Computed values

At the ωB97M-V//ωB97X-D3(BJ) level, gaseous TiClBr2⁻ (triplet, anion of: dibromochlorotitanium) (remark: the singlet is spin-contaminated, so the true gap is probably about twice this) shows an electronic energy of the singlet relative to the triplet of 0.30 eV.

At the DD-PBE0 level, substitutional N on the O site in amorphous In-Zn-O (In:Zn = 2:1) (where the host O had one 1.90 Å bond to Zn and two bonds to In of 2.05 and 2.08 Å) (remark: a learned potential made the glass; not checked against measurements, and a related check on crystals missed; one site in one model; includes a lasting rearrangement of the glass) shows a reaction energy of filling the O vacancy (negative if favourable) (from ½N2, charge 0 when empty and -1 when filled, Fermi level at the conduction band minimum) of 0.89 eV and a reaction energy of filling the O vacancy (negative if favourable) (from ½N2, charge +2 when empty and -1 when filled, Fermi level at the conduction band minimum) of 0.90 eV.

According to hybrid DFT (HSE06), Mn on Hf's site in monoclinic HfO2 (P21/c) (charge +2, spin 5/2, about C1 symmetry, nucleus: O with 1 Mn at 1.88 Å and 3 Hf at 2.18 to 2.31 Å, 1.88 Å from the atom with the most spin) has a net p spin on the atom (in its PAW sphere) of -0.032 electrons.

At the r2SCAN with HSE06 band edges level, a substitutional iridium impurity at the zirconium site (Ir<sub>Zr</sub>) in t-zirconia (growth conditions chosen to minimise the dopant's formation energy, chemical potentials of -0.66 eV (Ir) and -8.96 eV (Zr) referenced to the elements) (remark: not checked against measurements) shows a formation energy with Fermi level at valence band top (charge +6) of -6.74 eV, a formation energy with Fermi level at valence band top (charge +5) of -5.69 eV, a formation energy with Fermi level at valence band top (charge +4) of -4.37 eV, a formation energy with Fermi level at valence band top (charge +3) of -3.09 eV, a formation energy with Fermi level at valence band top (charge +2) of -2.07 eV and a formation energy with Fermi level at valence band top (charge +1) of -0.24 eV.

At the ωB97M-V//ωB97X-D3(BJ) level, the unimolecular decomposition SiHClI<sub>2</sub>⁻ → H + SiClI<sub>2</sub>⁻ in vacuum (remark: not checked against measurements) shows a dissociation energy at 0 K of 1.68 eV.

According to CCSD(T)//ωB97X-D3(BJ), the dissociation of an isolated BBr<sub>2</sub>I molecule into BBrI and Br⁻ upon capture of a free electron (remark: not checked against measurements) has a thermochemical threshold energy at 0 K of 0.88 eV.

According to B2GP-PLYP-D3(BJ)//ωB97X-D3(BJ), the gas-phase dissociative electron attachment e⁻ + OMCTS → C7H21O4Si4⁻ (SMILES C[Si]1O[Si](C)(C)O[Si](C)(C)O[Si](C)(C)O1) + CH3 (parent molecule: octamethylcyclotetrasiloxane) (remark: not checked against measurements) has a thermochemical threshold energy at 0 K of 2.69 eV.

According to DFT (PBEsol), rock salt GaN with Zn on 8.33% of the cation sites and Hf on 8.33% of the cation sites (stress-free, one quasi-random Ga40Zn4Hf4N48 cell) (remark: the same calculation in r2SCAN+rVV10 missed its lab check) has an energy relative to the wurtzite phase of 663.8 meV per formula unit.